DFT-PBEsol gives oxygen-site nitrogen (site 2 of 4) in NbTaY₂O₈ (C2, #5) (with 12.5% nitrogen) a net spin moment of the cell of 1 μB and a largest spin moment on one atom of 0.244 μB.

r²SCAN+D3(BJ) predicts that a neutral vacancy on the phosphorus sublattice (4-fold site) in Cd₄KP₃ (R3̄m, #166) (biaxially strained by -3% in the (0001) plane, cell of 32 atoms) (remark: doubtful) has a net spin moment of the cell of 0.333 μB and a largest spin moment on one atom of 0.016 μB.